First-principles data

## amorphous Al2O3 with 7.2 OH per nm², H2O adsorbed on a full inhibitor layer of aniline (bound by aniline + OH* → C6H6N* + H2O; 4.5 per nm²), 1.11 nm² cell, gas at 10 Pa
transition-state theory on ωB97M-V//r2SCAN+rVV10 results
remark: r2SCAN+rVV10 missed its lab check on layers' densities and losses; one patch of a glass that a learned potential made; the slab has a lower form
log10 of the equilibrium fractional coverage by the intact molecule, ignoring reactions (250 °C): -4.5

## bare Ru(0001) slab, tetraisopropoxohafnium adsorbed on a full inhibitor layer of (dimethylamino)trimethylsilane (bound by SiMe3(NMe2) → SiC5H14N* + ½ H2; 1.9 per nm²), less one molecule per cell,, lateral cell area 1.57 nm², under 10 Pa of gas
transition-state theory on r2SCAN+rVV10 results
remark: not checked against measurements; with estimated vibrations
log10 of the equilibrium fractional coverage by the intact molecule, ignoring reactions (250 °C): 0.0

## bare TiN(100) surface, tricarbonyl(trimethylenemethane)ruthenium adsorbed on a full inhibitor layer of ethanethiol (bound by EtSH → C2H5S* + ½ H2; 5.0 per nm²), lateral cell area 1.78 nm², under 10 Pa of gas
transition-state theory on r2SCAN+rVV10 results
remark: not checked against measurements; its electronic state is in doubt; with estimated vibrations
log10 of the equilibrium fractional coverage by the intact molecule, ignoring reactions (250 °C): -10.4

## bare W(110) slab, (cyclopentadienyl)tris(dimethylamido)hafnium adsorbed on a full inhibitor layer of 3-hexyne (bound by hexyne → C6H9* + ½ H2; 3.4 per nm²), lateral cell area 1.48 nm², under 10 Pa of gas
transition-state theory on rev-vdW-DF2//r2SCAN+rVV10 results
remark: not checked against measurements; with estimated vibrations
log10 of the equilibrium fractional coverage by the intact molecule, ignoring reactions (250 °C): -9.3

## amorphous SiO<sub>2</sub> with 4.1 OH/nm², tetrakis(dimethylamido)hafnium adsorbed on a full inhibitor layer of trimethoxy(propyl)silane (bound by Si(nPr)(OMe)3 + H* → SiC5H13O2* + CH4O; 2.8 per nm²), less one molecule per cell,, lateral cell area 1.45 nm², under 10 Pa of gas
transition-state theory on ωB97M-V//r2SCAN+rVV10 results
remark: not checked against measurements; one patch of a glass that a learned potential made; the slab has a lower form; with estimated vibrations
log10 of the equilibrium fractional coverage by the intact molecule, ignoring reactions (250 °C): -6.7

## amorphous Si<sub>3</sub>N<sub>4</sub> with 4.3×10¹⁴ cm⁻² NH<sub>2</sub> and 4.3×10¹⁴ cm⁻² NH, H2O adsorbed on a full inhibitor layer of pivalic acid (bound by tBuCOOH + NH2* → C5H9O2* + NH3; 3.4 per nm²), lateral cell area 1.16 nm², under 10 Pa of gas
transition-state theory on r2SCAN+rVV10 results
remark: this method missed its lab check on layers' densities and losses; one patch of a glass that a learned potential made; the slab has a lower form
log10 of the equilibrium fractional coverage by the intact molecule, ignoring reactions (250 °C): -8.1

## bare Mo(110), tricarbonyl(trimethylenemethane)ruthenium adsorbed on a full inhibitor layer of aniline (bound by aniline → C6H6N* + ½ H2; 2.6 per nm²), less one molecule per cell,, 1.54 nm² cell, gas at 10 Pa
transition-state theory on rev-vdW-DF2//r2SCAN+rVV10 results
remark: not checked against measurements; the adsorbed molecule has taken so much charge that it has all but reacted; with estimated vibrations
log10 of the equilibrium fractional coverage by the intact molecule, ignoring reactions (250 °C): 0.0

## amorphous HfO<sub>2</sub> with 6.7 OH/nm², (cyclopentadienyl)tris(dimethylamido)hafnium adsorbed on a full inhibitor layer of ethanol (bound by EtOH + OH* → C2H5O* + H2O; 5.9 per nm²), less one molecule per cell,, lateral cell area 1.19 nm², under 10 Pa of gas
transition-state theory on HSE06-D3(BJ)//r2SCAN+rVV10 results
remark: not checked against measurements; one patch of a glass that a learned potential made; with estimated vibrations
log10 of the equilibrium fractional coverage by the intact molecule, ignoring reactions (250 °C): -6.4

## bare Cu(111) slab, RuO4 adsorbed on a full inhibitor layer of acetic acid (bound by AcOH → C2H3O2* + ½ H2; 6.7 per nm²), less one molecule per cell,, lateral cell area 1.48 nm², under 10 Pa of gas
transition-state theory on rev-vdW-DF2//r2SCAN+rVV10 results
remark: not checked against measurements; the inhibitors move aside, over an unknown barrier; with estimated vibrations
log10 of the equilibrium fractional coverage by the intact molecule, ignoring reactions (250 °C): 0.0